Calculated properties

TiCl2 [P63/mmc] by HSE06+D3 -> formation energy from the elements -1.76 eV per atom; vs experiment: TiCl2 (P-3m1): formation enthalpy -123 kcal/mol (298 K)
Co₈Ca₃NaKGe₈ [I4mm] by r2SCAN+rVV10 -> formation energy from the elements -0.30 eV per atom
YIrO₃ (yttrium iridium oxide) [R-3] by HSE -> formation energy from the elements -2.04 eV per atom
RbTl2I3 [P-3m1] by r²SCAN -> formation energy from the elements -1.06 eV per atom
Mg4SnAs4 [Cmcm] by r2SCAN+rVV10 -> formation energy from the elements -0.55 eV per atom
Cd₃ZnNb₄O₁₄ (cadmium zinc niobium oxide) [C2] by GGA-PBEsol -> formation energy from the elements -2.14 eV per atom
CsBC₇ [Pmmm] by r²SCAN -> formation energy from the elements -0.14 eV per atom
Ge2ON2 [Imm2] by r2SCAN+rVV10 -> formation energy from the elements -0.68 eV per atom
Ti2Si [Fddd] by r²SCAN -> formation energy from the elements -0.70 eV per atom
NaWO₃ (sodium tungsten oxide) [P-1] by r²SCAN -> formation energy from the elements -2.26 eV per atom
GdGe17Si6O47F [P1] by r²SCAN -> formation energy from the elements -2.13 eV per atom
RbInW2O8 [P2/c] by r2SCAN+rVV10 -> formation energy from the elements -2.29 eV per atom